{"formula": "Hf4CN3(110) slab", "sg": "P4/mmm", "case": "slab thickness = 11.3 Å", "xc": "HSE12s", "calculated band gap [eV]": 0.00}